According to OFR2, BaIr₂B₂ (I4/mmm) has an electronic DOS in a window of about ±0.2 eV centered on the Fermi energy of 0.249 states/eV per atom.
According to HISS, the (010) surface of La2CoPtO6 (P21/c) (5.8 Å film) has a total magnetic moment per atom of 0.30 Bohr magnetons per atom.
According to DFT (PBEsol), the P_In⁰ defect (site 6 of 7) in In₇P₃AsSb₃ (Cm) (periodic cell with 42 atoms) has a theoretical electronic gap between occupied and empty levels of 0.000 eV.
According to DFT-LDA, FeOs₂RuAl₈ (Pm) has a total magnetic moment per atom of 0.03 Bohr magnetons per atom.